Computed values

formula  system  theory  remark  result
thermal ALD of WSi2 on the Si-terminated (112) face of WSi2 in its tetragonal structure (WCl6 pulse then Si3H8 pulse)  doses: 10 Pa for 2 s then 100 Pa for 10 s, with 5 s purges  a mean-field microkinetic model on optB88-vdW//rev-vdW-DF2 (worse than guessing on published processes)  this model missed its lab check; some by-products' volatility is assumed; saturation is unsure, as dense layers rebuild the surface; no growth of WSi2; that may be false, as this functional puts deposition too far uphill  net Si growth per cycle (200 °C) 0.00 atoms/nm²; net W growth per cycle (200 °C) 0.00 atoms/nm²
thermal ALD, film: TaSi2, starting surface: TaSi2(10-12), Si-terminated, pulse sequence: TaBr5, SiH4, H2  doses: 10 Pa for 2 s then 100 Pa for 10 s then 100 Pa for 10 s, with 5 s purges  a mean-field microkinetic model on optB88-vdW//rev-vdW-DF2 (worse than guessing on published processes)  this model missed its lab check; some by-products' volatility is assumed; saturation is unsure, as dense layers rebuild the surface; no growth of TaSi2; that may be false, as this functional puts deposition too far uphill  net Si growth per cycle (100 °C) 0.00 atoms/nm²; net Ta growth per cycle (100 °C) 0.00 atoms/nm²
thermal ALD of TiSi2 on Si-terminated C54-TiSi2(111) from Ti(CH3)2Cp2, then Si2Cl6, then H2  doses: 10 Pa for 2 s then 100 Pa for 10 s then 100 Pa for 10 s, with 5 s purges  a mean-field microkinetic model on RPBE//rev-vdW-DF2 (worse than guessing on published processes)  this model missed its lab check; the model has no sink for the precursor's carbon, so any that stays limits growth; saturation is unsure, as dense layers rebuild the surface; no growth of TiSi2; that may be false, as this functional puts deposition too far uphill  net Si growth per cycle (100 °C) 0.00 atoms/nm²; net Ti growth per cycle (100 °C) 0.00 atoms/nm²; net Si growth per cycle (200 °C) 0.00 atoms/nm²; net Ti growth per cycle (200 °C) 0.00 atoms/nm²; net Si growth per cycle (300 °C) 0.00 atoms/nm²; net Ti growth per cycle (300 °C) 0.00 atoms/nm²